GdIn3O6 (Pcca)
functional: DFT (r2SCAN)
theoretical direct band gap: 2.06 eV